Computed values

Formula, Symmetry, System, Method, Result, measured
calcium disilicide (CaSi2), "Cmmm, orthorhombic", -, r2SCAN, calculated density 2.57 g cm⁻³; energy above the convex hull of competing phases 85 meV/atom; atomization energy per atom 4.15 eV/atom; D(EF) 0.36 per eV per atom, "CaSi2 (C12, R-3m): density = 2.5 g/cm³"
YBiTe4, P4/nmm, -, r2SCAN+rVV10, calculated density 7.38 g cm⁻³; energy above the convex hull of competing phases 80 meV/atom; atomization energy per atom 3.56 eV/atom; D(EF) 0.31 per eV per atom, -
BiFeS, "P21/c, monoclinic", NSP calculation, r2SCAN, calculated density 9.27 g cm⁻³; atomization energy per atom 3.39 eV/atom, -
Na2TlIrF6, "R3, rhombohedral", -, r2SCAN, calculated density 6.31 g cm⁻³; atomization energy per atom 3.90 eV/atom, -